Compound  Case  Method  Remark  Result
breaking of the Ge-O bond in a cluster model of SiGe, Ge(SiH3)3-OH, on reaction with HCl in the aqueous phase  associative mechanism, 3 additional explicit waters, preformed etchant complex at 1 mol/L  ωB97M-V/SMD//B3LYP-D4  this method missed its lab check  Gibbs energy of the reactant complex relative to the separated reactants (25 °C) 8.3 kJ/mol; Gibbs energy of the first transition state relative to the separated reactants (Ge-Cl forms, 25 °C) 17.5 kJ/mol; Gibbs energy of the intermediate relative to the separated reactants (adduct, 25 °C) -20.6 kJ/mol; Gibbs energy of the product complex relative to the separated reactants (25 °C) -22.9 kJ/mol
the aqueous cleavage of the Si-Ge bond of Si(OH)2-Ge on an edge of a ten-atom cage cut from silicon and capped with H, as on a (100) face, with Si elsewhere (a cluster model of SiGe) by F⁻  3 further explicit waters, etchant at 1 mol/L, associative path  LC-ωPBE-D3(BJ)/SMD//B3LYP-D4  this method missed its lab check  Gibbs energy of the reactant complex relative to the separated reactants (25 °C) 13.7 kJ/mol; Gibbs energy of the first transition state relative to the separated reactants (Si-F forms, 25 °C) 48.7 kJ/mol; Gibbs energy of the first intermediate relative to the separated reactants (adduct, 25 °C) 37.9 kJ/mol; Gibbs energy of the second transition state relative to the separated reactants (Si-Ge breaks, 25 °C) 39.6 kJ/mol; Gibbs energy of the second intermediate relative to the separated reactants (with the bond broken and a new group on the center, 25 °C) 23.8 kJ/mol; Gibbs energy of the third transition state relative to the separated reactants (H transfer, 25 °C) 35.5 kJ/mol
the aqueous cleavage of the Si-O bond of Si(OSiH3)(OH)2-OSiH3 (a cluster model of SiO2) by acid hydrolysis with H3O⁺  4 further explicit waters, etchant at 1 mol/L, associative path  ωB97M-V/SMD//B3LYP-D4  this method missed its lab check; probably too high, as the hydronium must stay beside the bond  Gibbs energy of the reactant complex relative to the separated reactants (25 °C) 24.0 kJ/mol; Gibbs energy of the first intermediate relative to the separated reactants (adduct, 25 °C) 72.2 kJ/mol; Gibbs energy of the second intermediate relative to the separated reactants (adduct, 25 °C) 77.2 kJ/mol; Gibbs energy of the third intermediate relative to the separated reactants (adduct, 25 °C) 83.5 kJ/mol; Gibbs energy of the product complex relative to the separated reactants (25 °C) 46.1 kJ/mol
the aqueous cleavage of the Ge-H bond of GeH(SiH3)2-H (a cluster model of SiGe) by HF2⁻ with NH4⁺  3 further explicit waters, etchant at 1 mol/L, its parts already together, direct path with no adduct  ωB97M-V/SMD//B3LYP-D4  this method missed its lab check  Gibbs energy of the reactant complex relative to the separated reactants (25 °C) 26.4 kJ/mol; Gibbs energy of the transition state relative to the separated reactants (Ge-F forms, Ge-H breaks and H transfer, 25 °C) 132.9 kJ/mol; Gibbs energy of the product complex relative to the separated reactants (25 °C) 19.4 kJ/mol
Si–N bond cleavage by aqueous HF2⁻ in the silicon nitride cluster model SiF3-NHSiH3  1 additional explicit water molecule(s), etchant 1 mol/L, associative pathway  PBE0-D3(BJ)/SMD//B3LYP-D4  this method missed its lab check; with so few waters the separated reactants lie too high, so the etchant seems too reactive  Gibbs energy of the reactant complex relative to the separated reactants (25 °C) 19.5 kJ/mol; Gibbs energy of the first intermediate relative to the separated reactants (adduct, 25 °C) -19.7 kJ/mol; Gibbs energy of the second transition state relative to the separated reactants (Si-O forms and 2 H transfers, 25 °C) 12.0 kJ/mol; Gibbs energy of the second intermediate relative to the separated reactants (adduct, 25 °C) -42.5 kJ/mol; Gibbs energy of the third transition state relative to the separated reactants (Si-N breaks, 25 °C) -18.8 kJ/mol; Gibbs energy of the product complex relative to the separated reactants (25 °C) -50.1 kJ/mol
breaking of the Sc-N bond in a cluster model of ScN, Sc(OH)F(H2O)-NHSc(OH)2(H2O), on reaction with H3PO4 in the aqueous phase  pathway with the entering group first bound to the metal, at 1 M etchant with 3 more explicit waters  ωB97M-V/SMD//B3LYP-D4  this method missed its lab check; includes the metal's uptake of water; the metal may hold too few waters; forms with a further bridge, which can be much lower, were left out  Gibbs energy of the reactant complex relative to the separated reactants (25 °C) -121.9 kJ/mol; Gibbs energy of the first transition state relative to the separated reactants (Sc-O forms, 25 °C) -107.4 kJ/mol; Gibbs energy of the intermediate relative to the separated reactants (with the bond whole and a new group other than water on the metal, 25 °C) -161.5 kJ/mol; Gibbs energy of the second transition state relative to the separated reactants (Sc-N breaks and H transfer, 25 °C) -109.4 kJ/mol; Gibbs energy of the product complex relative to the separated reactants (25 °C) -223.7 kJ/mol
the aqueous cleavage of the Ge-N bond of GeF3-NHGe(OH)3 (a cluster model of the oxidised surface of a nitride of Ge) by OH⁻  3 further explicit waters, etchant at 1 mol/L, associative path  ωB97M-V/C-PCM//B3LYP-D4  this method missed its lab check  Gibbs energy of the reactant complex relative to the separated reactants (25 °C) -15.5 kJ/mol; Gibbs energy of the first intermediate relative to the separated reactants (adduct, 25 °C) -49.6 kJ/mol; Gibbs energy of the second intermediate relative to the separated reactants (adduct, 25 °C) -121.3 kJ/mol; Gibbs energy of the third intermediate relative to the separated reactants (adduct, 25 °C) -97.4 kJ/mol; Gibbs energy of the fourth transition state relative to the separated reactants (2 H transfers, 25 °C) -78.3 kJ/mol; Gibbs energy of the fourth intermediate relative to the separated reactants (adduct, 25 °C) -134.2 kJ/mol
aqueous-phase hydrolysis of the Ge-Se linkage by water in the GeH2(OH)-SeGeH3 cluster representing GeSe  neat H₂O, direct path not via an adduct, 3 added explicit H₂O  PBE0-D3(BJ)/SMD//B3LYP-D4  this method missed its lab check  Gibbs energy of the reactant complex relative to the separated reactants (25 °C) 9.4 kJ/mol; Gibbs energy of the transition state relative to the separated reactants (Ge-O forms, Ge-Se breaks and H transfer, 25 °C) 67.8 kJ/mol; Gibbs energy of the product complex relative to the separated reactants (25 °C) 50.9 kJ/mol
cleavage of the Zn–S bond by aqueous OH⁻ in the Zn(OH)(H2O)2-SH cluster model of ZnS  explicit solvation by 3 extra waters, 1 molar etchant, hydrolytic mechanism  ωB97M-V/SMD//B3LYP-D4  this method missed its lab check; includes the metal's uptake of water; the metal may hold too few waters  Gibbs energy of the reactant complex relative to the separated reactants (25 °C) -29.0 kJ/mol; Gibbs energy of the transition state relative to the separated reactants (Zn-O forms and Zn-S breaks, 25 °C) 29.9 kJ/mol; Gibbs energy of the product complex relative to the separated reactants (25 °C) 19.1 kJ/mol
the aqueous cleavage of the In-As bond of In(OH)2(H2O)-AsH2 (a cluster model of InAs) by water  6 further explicit waters, in pure water, hydrolysis  ωB97M-V/C-PCM//B3LYP-D4  this method missed its lab check; includes the metal's uptake of water; the metal may hold too few waters  Gibbs energy of the reactant complex relative to the separated reactants (25 °C) -39.8 kJ/mol; Gibbs energy of the first transition state relative to the separated reactants (2 H transfers, 25 °C) 91.7 kJ/mol; Gibbs energy of the intermediate relative to the separated reactants (with the bond whole and no new group other than water on the metal, 25 °C) 25.2 kJ/mol; Gibbs energy of the second transition state relative to the separated reactants (In-As breaks, 25 °C) 19.7 kJ/mol; Gibbs energy of the product complex relative to the separated reactants (25 °C) 16.5 kJ/mol
In–O bond-breaking reaction of the In2O3 model cluster In(OH)2(H2O)-OIn(OH)2(H2O) with AcOH in water  pathway with the entering group first bound to the metal, at 1 M etchant with 3 more explicit waters  ωB97M-V/C-PCM//B3LYP-D4  this method missed its lab check; includes the metal's uptake of water; the metal may hold too few waters; forms with a further bridge, which can be much lower, were left out  Gibbs energy of the reactant complex relative to the separated reactants (25 °C) -84.8 kJ/mol; Gibbs energy of the first transition state relative to the separated reactants (In-O forms, 25 °C) -68.9 kJ/mol; Gibbs energy of the first intermediate relative to the separated reactants (with the bond whole and a new group other than water on the metal, 25 °C) -111.1 kJ/mol; Gibbs energy of the second transition state relative to the separated reactants (In-O forms, 25 °C) -99.2 kJ/mol; Gibbs energy of the second intermediate relative to the separated reactants (with the bond whole and a new group other than water on the metal, 25 °C) -124.1 kJ/mol; Gibbs energy of the third transition state relative to the separated reactants (In-O breaks, 25 °C) -84.8 kJ/mol
cleavage of the Zr–O bond by aqueous HF2⁻ in the Zr(OH)F2-OZr(OH)3 cluster model of ZrO2  pathway with the entering group first bound to the metal, at 1 M etchant with 3 more explicit waters  r2SCAN-D4/SMD//B3LYP-D4  this method missed its lab check; includes the metal's uptake of water; the metal may hold too few waters; forms with a further bridge, which can be much lower, were left out  Gibbs energy of the reactant complex relative to the separated reactants (25 °C) -81.6 kJ/mol; Gibbs energy of the first transition state relative to the separated reactants (Zr-F forms and H transfer, 25 °C) -67.6 kJ/mol; Gibbs energy of the first intermediate relative to the separated reactants (with the bond whole and a new group other than water on the metal, 25 °C) -134.1 kJ/mol; Gibbs energy of the second transition state relative to the separated reactants (Zr-F forms, Zr-O breaks and H transfer, 25 °C) -103.7 kJ/mol; Gibbs energy of the second intermediate relative to the separated reactants (with the bond whole and a new group other than water on the metal, 25 °C) -159.4 kJ/mol; Gibbs energy of the third transition state relative to the separated reactants (Zr-O breaks, 25 °C) -117.1 kJ/mol
aqueous-phase rupture of the Si–N linkage in Si(CH2SiH3)(OH)2-NHSiH3, a cluster mimicking SiCN, by OH⁻ in the presence of N(CH3)4⁺  associative mechanism, 3 additional explicit waters, preformed etchant complex at 1 mol/L  ωB97M-V/C-PCM//B3LYP-D4  this method missed its lab check  Gibbs energy of the reactant complex relative to the separated reactants (25 °C) -20.9 kJ/mol; Gibbs energy of the first transition state relative to the separated reactants (Si-O forms, 25 °C) 36.1 kJ/mol; Gibbs energy of the first intermediate relative to the separated reactants (adduct, 25 °C) 10.8 kJ/mol; Gibbs energy of the second transition state relative to the separated reactants (H transfer, 25 °C) 56.4 kJ/mol; Gibbs energy of the second intermediate relative to the separated reactants (adduct, 25 °C) 53.9 kJ/mol; Gibbs energy of the third transition state relative to the separated reactants (Si-N breaks, 25 °C) 53.5 kJ/mol
aqueous-phase B–O bond scission by H2O in the B(OH)2–OSi(OH)3 cluster model of borosilicate glass  associative mechanism, in pure water, 2 extra water molecules treated explicitly  r2SCAN-D4/SMD//B3LYP-D4  this method missed its lab check  Gibbs energy of the reactant complex relative to the separated reactants (25 °C) 5.2 kJ/mol; Gibbs energy of the first transition state relative to the separated reactants (B-O forms, 25 °C) 34.9 kJ/mol; Gibbs energy of the first intermediate relative to the separated reactants (adduct, 25 °C) 33.2 kJ/mol; Gibbs energy of the second transition state relative to the separated reactants (3 H transfers, 25 °C) 57.0 kJ/mol; Gibbs energy of the second intermediate relative to the separated reactants (adduct, 25 °C) 50.9 kJ/mol; Gibbs energy of the third intermediate relative to the separated reactants (adduct, 25 °C) 56.8 kJ/mol
the aqueous cleavage of the Si-Sb bond of SiH2(OH)-SbH2 (a cluster model of antimony-doped silicon) by water (helped by NH3)  3 further explicit waters, etchant at 1 mol/L, associative path  LC-ωPBE-D3(BJ)/SMD//B3LYP-D4  this method missed its lab check  Gibbs energy of the reactant complex relative to the separated reactants (25 °C) 14.1 kJ/mol; Gibbs energy of the first transition state relative to the separated reactants (Si-O forms and H transfer, 25 °C) 42.8 kJ/mol; Gibbs energy of the first intermediate relative to the separated reactants (adduct, 25 °C) 36.6 kJ/mol; Gibbs energy of the second transition state relative to the separated reactants (Si-Sb breaks, 25 °C) 56.4 kJ/mol; Gibbs energy of the second intermediate relative to the separated reactants (with the bond broken and a new group on the center, 25 °C) -3.0 kJ/mol; Gibbs energy of the third transition state relative to the separated reactants (H transfer, 25 °C) 20.3 kJ/mol
the aqueous cleavage of the Si-O bond of SiF3-OSiH3 (a cluster model of SiO2) by OH⁻  no further explicit waters, etchant at 1 mol/L, associative path  PBE0-D3(BJ)/SMD//B3LYP-D4  this method missed its lab check; with so few waters the separated reactants lie too high, so the etchant seems too reactive  Gibbs energy of the reactant complex relative to the separated reactants (25 °C) 16.9 kJ/mol; Gibbs energy of the intermediate relative to the separated reactants (adduct, 25 °C) -131.8 kJ/mol; Gibbs energy of the second transition state relative to the separated reactants (Si-O breaks and H transfer, 25 °C) -44.2 kJ/mol; Gibbs energy of the product complex relative to the separated reactants (25 °C) -95.4 kJ/mol
Si–O bond cleavage in Si(OH)3-OAs(OH)2 (a cluster model of As-doped oxide) by H2F3⁻ in aqueous solution  3 additional explicit water molecules, 1 M etchant, associative mechanism  ωB97M-V/C-PCM//B3LYP-D4  this method missed its lab check  Gibbs energy of the reactant complex relative to the separated reactants (25 °C) 3.9 kJ/mol; Gibbs energy of the first transition state relative to the separated reactants (Si-F forms and H transfer, 25 °C) 47.1 kJ/mol; Gibbs energy of the first intermediate relative to the separated reactants (adduct, 25 °C) 35.1 kJ/mol; Gibbs energy of the second transition state relative to the separated reactants (H transfer, 25 °C) 48.2 kJ/mol; Gibbs energy of the second intermediate relative to the separated reactants (adduct, 25 °C) 21.5 kJ/mol; Gibbs energy of the product complex relative to the separated reactants (25 °C) -3.1 kJ/mol
Si–O cleavage reaction Si(OSiH3)(CH3)2–OSiH3 + F⁻ + NH4⁺ in water (cluster model of low-k OSG)  associative mechanism, 3 additional explicit waters, preformed etchant complex at 1 mol/L  ωB97M-V/C-PCM//B3LYP-D4  this method missed its lab check  Gibbs energy of the reactant complex relative to the separated reactants (25 °C) 41.6 kJ/mol; Gibbs energy of the first transition state relative to the separated reactants (Si-F forms, 25 °C) 66.1 kJ/mol; Gibbs energy of the intermediate relative to the separated reactants (adduct, 25 °C) 62.5 kJ/mol; Gibbs energy of the second transition state relative to the separated reactants (Si-O breaks, 25 °C) 79.3 kJ/mol; Gibbs energy of the product complex relative to the separated reactants (25 °C) 58.8 kJ/mol
aqueous oxidation of the Si-H bond of SiH2(CH3)-H (a cluster model of hydrogen-rich SiC or SiCO) by peracetic acid  stepwise oxidation mechanism, 3 additional explicit waters, etchant concentration 1 mol/L  r2SCAN-D4/SMD//B3LYP-D4  this method missed its lab check  Gibbs energy of the reactant complex relative to the separated reactants (25 °C) 21.3 kJ/mol; Gibbs energy of the first transition state relative to the separated reactants (Si-O forms, 25 °C) 118.5 kJ/mol; Gibbs energy of the intermediate relative to the separated reactants (adduct, 25 °C) 105.8 kJ/mol; Gibbs energy of the second transition state relative to the separated reactants (H-O forms, Si-H breaks, O-O breaks and H transfer, 25 °C) 100.6 kJ/mol; Gibbs energy of the product complex relative to the separated reactants (25 °C) -403.0 kJ/mol
breaking of the Hf-O bond in a cluster model of HfO2, Hf(OH)F2-OHf(OH)3, on reaction with HF in the aqueous phase  pathway with the entering group first bound to the metal, at 1 M etchant with 3 more explicit waters  ωB97M-V/SMD//B3LYP-D4  this method missed its lab check; includes the metal's uptake of water; the metal may hold too few waters; forms with a further bridge, which can be much lower, were left out  Gibbs energy of the reactant complex relative to the separated reactants (25 °C) -102.9 kJ/mol; Gibbs energy of the first transition state relative to the separated reactants (Hf-F forms and H transfer, 25 °C) -85.7 kJ/mol; Gibbs energy of the intermediate relative to the separated reactants (with the bond whole and a new group other than water on the metal, 25 °C) -173.8 kJ/mol; Gibbs energy of the second transition state relative to the separated reactants (Hf-O breaks, 25 °C) -110.6 kJ/mol; Gibbs energy of the product complex relative to the separated reactants (25 °C) -125.5 kJ/mol